Simulation summary

* V2MoSe2S4 (P3m1), (0001) surface, ending in S over V, S and Se: r2SCAN+rVV10 E$_{vac}$ − E$_{F}$ 5.9 eV